scission of chemisorbed NH into adsorbed H and N on C54-TiSi2(111) terminated by Si was studied in harmonic transition-state theory on r2SCAN+rVV10//rev-vdW-DF2 (remark: the same calculation in rev-vdW-DF2 missed its lab check on barriers), where its base-10 logarithm of the forward reaction rate constant in s⁻¹ at 200 °C equals 1.0, its base-10 logarithm of the forward reaction rate constant in s⁻¹ at 300 °C equals 3.2, its base-10 logarithm of the forward reaction rate constant in s⁻¹ at 400 °C equals 4.7 and its lg(k_rev/s⁻¹) at 300 °C, site-normalised, unit coverages equals 0.9.
the reaction NH* + O* → OH* + N* on Si-terminated hexagonal MoSi2(10-11) was studied in harmonic transition-state theory on rev-vdW-DF2 (remark: this method missed its lab check on barriers), where its lg(kf/s⁻¹) at 200 °C, site-normalised, unit coverages equals 4.2, its lg(kf/s⁻¹) at 300 °C, site-normalised, unit coverages equals 5.9, its lg(kf/s⁻¹) at 400 °C, site-normalised, unit coverages equals 7.1 and its lg(k_rev/s⁻¹) at 300 °C, site-normalised, unit coverages equals 13.1.
Within harmonic transition-state theory on optB88-vdW//rev-vdW-DF2, cyclo[CH(SiI3)CHCHCHCH]* → Cp(ads) + SiI3* on the Si-terminated (10-12) surface of TaSi2 (remark: the same calculation in rev-vdW-DF2 missed its lab check on barriers) is found to have a base-10 logarithm of the forward reaction rate constant in s⁻¹ at 200 °C of 5.1, a base-10 logarithm of the forward reaction rate constant in s⁻¹ at 300 °C of 6.7, a base-10 logarithm of the forward reaction rate constant in s⁻¹ at 400 °C of 7.9, a lg(k_rev/s⁻¹) at 300 °C, site-normalised, unit coverages of -0.4 and a log10 of the reaction probability per gas-surface collision at 300 °C of -0.8.
the reaction Ru(Me-amd)* + O* → Ru* + CH3NC(CH3)(O)NCH3* on Ru(10-11) (Me-amd: N,N'-dimethylacetamidinate) was studied in harmonic transition-state theory on r2SCAN+rVV10//rev-vdW-DF2 (remark: the same calculation in rev-vdW-DF2 missed its lab check on barriers), where its lg(kf/s⁻¹) at 200 °C, site-normalised, unit coverages equals -12.0, its lg(kf/s⁻¹) at 300 °C, site-normalised, unit coverages equals -7.6, its lg(kf/s⁻¹) at 400 °C, site-normalised, unit coverages equals -4.5 and its lg(k_rev/s⁻¹) at 300 °C, site-normalised, unit coverages equals 1.3.
the reaction Al(N(CH3)2)(dmap)* → Al(N(CH3)2)* + dmap* on Al-terminated θ-CuAl2(001) (dmap: 1-dimethylamino-2-propoxide) was studied in harmonic transition-state theory on r2SCAN+rVV10//rev-vdW-DF2 (remark: the same calculation in rev-vdW-DF2 missed its lab check on barriers), where its base-10 logarithm of the forward reaction rate constant in s⁻¹ at 200 °C equals -4.7, its base-10 logarithm of the forward reaction rate constant in s⁻¹ at 300 °C equals -1.5, its base-10 logarithm of the forward reaction rate constant in s⁻¹ at 400 °C equals 0.7 and its lg(k_rev/s⁻¹) at 300 °C, site-normalised, unit coverages equals -2.4.
the elementary step c-(C(CH)CCHCHCH)* → CHCCHCHCHC* on the silicon-terminated IrSi(011) surface (cell with b < a < c) was studied in harmonic transition-state theory on RPBE//rev-vdW-DF2 (remark: a much lower path may exist), where its base-10 logarithm of the forward reaction rate constant in s⁻¹ at 200 °C equals -8.3, its base-10 logarithm of the forward reaction rate constant in s⁻¹ at 300 °C equals -4.7, its base-10 logarithm of the forward reaction rate constant in s⁻¹ at 400 °C equals -2.2 and its log10 of the reverse rate coefficient in s⁻¹ at 300 °C equals 3.5.
Within harmonic transition-state theory on rev-vdW-DF2, the Ru(OH)* → RuO* + H* step on ruthenium/silicon-terminated CsCl-type RuSi(110) (remark: this method missed its lab check on barriers) is found to have a base-10 logarithm of the forward reaction rate constant in s⁻¹ at 200 °C of -1.3, a base-10 logarithm of the forward reaction rate constant in s⁻¹ at 300 °C of 1.0, a base-10 logarithm of the forward reaction rate constant in s⁻¹ at 400 °C of 2.7 and a lg(k_rev/s⁻¹) at 300 °C, site-normalised, unit coverages of 5.3.
the Pt(CH2)(CH3)* fragmentation step giving Pt(CH3)* + CH2* on an Pt(111) slab was studied in harmonic transition-state theory on RPBE//rev-vdW-DF2, where its base-10 logarithm of the forward reaction rate constant in s⁻¹ at 200 °C equals 4.0, its base-10 logarithm of the forward reaction rate constant in s⁻¹ at 300 °C equals 5.5, its base-10 logarithm of the forward reaction rate constant in s⁻¹ at 400 °C equals 6.6 and its lg(k_rev/s⁻¹) at 300 °C, site-normalised, unit coverages equals 9.0.
Within harmonic transition-state theory on RPBE//rev-vdW-DF2, the decomposition of chemisorbed or physisorbed Al(CH3)2Cl2 to surface-bound Al(CH3)2Cl and Cl on Al/Co-terminated CoAl(110) (remark: a bond is so stretched that an adsorbate may be little more than its pieces; a pose with a barely broken bond is lower) is found to have a base-10 logarithm of the forward reaction rate constant in s⁻¹ at 200 °C of 11.0, a base-10 logarithm of the forward reaction rate constant in s⁻¹ at 300 °C of 11.4 and a base-10 logarithm of the forward reaction rate constant in s⁻¹ at 400 °C of 11.6.
the CH2CHC(O)CHCCHC* fragmentation step giving CH2CHCO* + CHCCHC* on an Rh(111) slab was studied in harmonic transition-state theory on optB88-vdW//rev-vdW-DF2 (remark: the same calculation in rev-vdW-DF2 missed its lab check on barriers), where its base-10 logarithm of the forward reaction rate constant in s⁻¹ at 200 °C equals 2.4, its base-10 logarithm of the forward reaction rate constant in s⁻¹ at 300 °C equals 4.3, its base-10 logarithm of the forward reaction rate constant in s⁻¹ at 400 °C equals 5.7 and its lg(k_rev/s⁻¹) at 300 °C, site-normalised, unit coverages equals 5.4.
the splitting of surface-bound Al(N(CH3)3) into Al and N(CH3)3 adsorbates on a RuAl(100) slab terminated by a layer of aluminum was studied in harmonic transition-state theory on optB88-vdW//rev-vdW-DF2 (remark: the same calculation in rev-vdW-DF2 missed its lab check on barriers; only an estimate, as no saddle converged), where its base-10 logarithm of the forward reaction rate constant in s⁻¹ at 200 °C equals 11.2, its base-10 logarithm of the forward reaction rate constant in s⁻¹ at 300 °C equals 11.5 and its base-10 logarithm of the forward reaction rate constant in s⁻¹ at 400 °C equals 11.7.
Within harmonic transition-state theory on rev-vdW-DF2, the reaction WO(OH)Cl2* → WOCl2* + OH* on Si-terminated tetragonal WSi2(112) (remark: this method missed its lab check on barriers; the surface itself rearranges) is found to have a base-10 logarithm of the forward reaction rate constant in s⁻¹ at 200 °C of 12.3, a base-10 logarithm of the forward reaction rate constant in s⁻¹ at 300 °C of 12.5, a base-10 logarithm of the forward reaction rate constant in s⁻¹ at 400 °C of 12.6 and a lg(k_rev/s⁻¹) at 300 °C, site-normalised, unit coverages of 6.0.
Within harmonic transition-state theory on rev-vdW-DF2, the bond scission of adsorbed Al(CH3)2F that gives Al(CH3)2* and F* on molybdenum (110) (remark: this method missed its lab check on barriers; a pose with a barely broken bond is lower) is found to have a base-10 logarithm of the forward reaction rate constant in s⁻¹ at 200 °C of 7.6, a base-10 logarithm of the forward reaction rate constant in s⁻¹ at 300 °C of 8.6 and a base-10 logarithm of the forward reaction rate constant in s⁻¹ at 400 °C of 9.3.
the reaction Si2Cl6* → 2 SiCl3* on Si-terminated TiSi(210) (axes b < c < a) was studied in harmonic transition-state theory on r2SCAN+rVV10//rev-vdW-DF2 (remark: the same calculation in rev-vdW-DF2 missed its lab check on barriers; DFT didn't follow the whole path), where its base-10 logarithm of the forward reaction rate constant in s⁻¹ at 200 °C equals 5.7, its base-10 logarithm of the forward reaction rate constant in s⁻¹ at 300 °C equals 7.0, its base-10 logarithm of the forward reaction rate constant in s⁻¹ at 400 °C equals 7.8, its lg(k_rev/s⁻¹) at 300 °C, site-normalised, unit coverages equals -11.2 and its log10 of the reaction probability per gas-surface collision at 300 °C equals -2.2.
Within harmonic transition-state theory on RPBE//rev-vdW-DF2, the bond scission of adsorbed CH3N that gives CH2N* and H* on cobalt (0001) is found to have a base-10 logarithm of the forward reaction rate constant in s⁻¹ at 200 °C of 4.7, a base-10 logarithm of the forward reaction rate constant in s⁻¹ at 300 °C of 6.0, a base-10 logarithm of the forward reaction rate constant in s⁻¹ at 400 °C of 7.0 and a lg(k_rev/s⁻¹) at 300 °C, site-normalised, unit coverages of 7.5.
Within harmonic transition-state theory on r2SCAN+rVV10//rev-vdW-DF2, the W(CH3)4* fragmentation step giving W(CH3)3* + CH3* on an W(110) slab (remark: the same calculation in rev-vdW-DF2 missed its lab check on barriers) is found to have a base-10 logarithm of the forward reaction rate constant in s⁻¹ at 200 °C of 12.7, a base-10 logarithm of the forward reaction rate constant in s⁻¹ at 300 °C of 12.7, a base-10 logarithm of the forward reaction rate constant in s⁻¹ at 400 °C of 12.8 and a lg(k_rev/s⁻¹) at 300 °C, site-normalised, unit coverages of 5.8.
Within harmonic transition-state theory on r2SCAN+rVV10//rev-vdW-DF2, the elementary step cyclo[CH(O)CHCH2CH2CHCH]* → cyclo[CH(O)CHCH2CHCHCH]* + H* on the Ir(111) surface (remark: the same calculation in rev-vdW-DF2 missed its lab check on barriers) is found to have a base-10 logarithm of the forward reaction rate constant in s⁻¹ at 200 °C of 11.7, a base-10 logarithm of the forward reaction rate constant in s⁻¹ at 300 °C of 11.9, a base-10 logarithm of the forward reaction rate constant in s⁻¹ at 400 °C of 12.1 and a lg(k_rev/s⁻¹) at 300 °C, site-normalised, unit coverages of 4.1.
PF2* dissociation to PF* and F* on NiSi(010) with mixed Ni/Si termination (indexed with b < a < c) was studied in harmonic transition-state theory on rev-vdW-DF2 (remark: this method missed its lab check on barriers), where its base-10 logarithm of the forward reaction rate constant in s⁻¹ at 200 °C equals 10.9, its base-10 logarithm of the forward reaction rate constant in s⁻¹ at 300 °C equals 11.2, its base-10 logarithm of the forward reaction rate constant in s⁻¹ at 400 °C equals 11.4 and its lg(k_rev/s⁻¹) at 300 °C, site-normalised, unit coverages equals -0.3.
Within harmonic transition-state theory on r2SCAN+rVV10//rev-vdW-DF2, the reaction SiFI3* → SiFI2* + I* on Si-terminated NiSi2(111) (remark: the same calculation in rev-vdW-DF2 missed its lab check on barriers; the saddle is mainly another motion than the bond's breaking) is found to have a base-10 logarithm of the forward reaction rate constant in s⁻¹ at 200 °C of 9.5, a base-10 logarithm of the forward reaction rate constant in s⁻¹ at 300 °C of 10.0, a base-10 logarithm of the forward reaction rate constant in s⁻¹ at 400 °C of 10.4, a lg(k_rev/s⁻¹) at 300 °C, site-normalised, unit coverages of -1.5 and a log10 of the reaction probability per gas-surface collision at 300 °C of -1.9.
SiHCl2(ads) → SiCl2(ads) + H(ads) on Si-terminated PtSi(011) (axes b < a < c) was studied in harmonic transition-state theory on optB88-vdW//rev-vdW-DF2 (remark: the same calculation in rev-vdW-DF2 missed its lab check on barriers), where its base-10 logarithm of the forward reaction rate constant in s⁻¹ at 200 °C equals 7.0, its base-10 logarithm of the forward reaction rate constant in s⁻¹ at 300 °C equals 8.0, its base-10 logarithm of the forward reaction rate constant in s⁻¹ at 400 °C equals 8.7 and its lg(k_rev/s⁻¹) at 300 °C, site-normalised, unit coverages equals 5.8.
the reaction TiHCl3* + H* → TiCl3* + H2* on Al-terminated γ-TiAl(110) was studied in harmonic transition-state theory on r2SCAN+rVV10//rev-vdW-DF2 (remark: the same calculation in rev-vdW-DF2 missed its lab check on barriers; the saddle is only one stage's, and another may be higher; DFT didn't follow the whole path; the slab's lower magnetic state isn't used), where its lg(kf/s⁻¹) at 200 °C, site-normalised, unit coverages equals -2.6, its lg(kf/s⁻¹) at 300 °C, site-normalised, unit coverages equals 0.3 and its lg(kf/s⁻¹) at 400 °C, site-normalised, unit coverages equals 2.2.
Within harmonic transition-state theory on RPBE//rev-vdW-DF2, CNH2(ads) → NH2(ads) + C(ads) on mixed-terminated (Co/Si) CoSi(100) is found to have a base-10 logarithm of the forward reaction rate constant in s⁻¹ at 200 °C of -3.8, a base-10 logarithm of the forward reaction rate constant in s⁻¹ at 300 °C of -0.9 and a base-10 logarithm of the forward reaction rate constant in s⁻¹ at 400 °C of 1.1.
Within harmonic transition-state theory on optB88-vdW//rev-vdW-DF2, the reaction BO* → B* + O* on Al/Ni-terminated NiAl(110) (remark: the same calculation in rev-vdW-DF2 missed its lab check on barriers; the barrier may be too low, as DFT didn't follow the whole path) is found to have a base-10 logarithm of the forward reaction rate constant in s⁻¹ at 200 °C of -2.4, a base-10 logarithm of the forward reaction rate constant in s⁻¹ at 300 °C of 0.2, a base-10 logarithm of the forward reaction rate constant in s⁻¹ at 400 °C of 2.0 and a lg(k_rev/s⁻¹) at 300 °C, site-normalised, unit coverages of 6.4.
the reaction TaNI4* + H* → TaNI3* + HI* on N-terminated ε-TaN(10-11) was studied in harmonic transition-state theory on rev-vdW-DF2 (remark: this method missed its lab check on barriers; only an estimate, as no saddle converged), where its lg(kf/s⁻¹) at 200 °C, site-normalised, unit coverages equals -12.6, its lg(kf/s⁻¹) at 300 °C, site-normalised, unit coverages equals -8.0, its lg(kf/s⁻¹) at 400 °C, site-normalised, unit coverages equals -4.8 and its lg(k_rev/s⁻¹) at 300 °C, site-normalised, unit coverages equals 1.8.